DFT results

bare Pt(111), recoil ejection of Pt from the surface, kick 25° from the outward normal at a random open azimuth to the Pt atom, which has 9 Pt-Pt bonds to the surface and is outermost, 0.80 nm² cell at 0 K
functional: r2SCAN molecular dynamics
remark: this method missed its lab check on differences between elements' cohesive energies; r2SCAN probably overstates the slab's magnetism; a weaker kick sends it skimming sideways, and might free it in the end
recoil energy at the ejection threshold: 10.1 eV
recoil threshold in units of the frozen-atom removal energy: 1.43

wurtzite GaN (space group P63mc), Al on Ga's site next to Zn on Ga's site, charge 0, spin 1/2, about C1 symmetry, nucleus: Ga with 4 N at 1.93 to 1.96 Å, 1.95 Å from the atom with the most spin, the highest in isotropic coupling's size of 3 such
functional: HSE06
remark: the isotropic part lacks core polarization
smallest-magnitude principal value of the ⁶⁹Ga hyperfine tensor: -86.9 MHz
middle principal value of A(⁶⁹Ga) by magnitude: -91.2 MHz
gallium-69 hyperfine parameter along the principal axis of strongest coupling: -91.6 MHz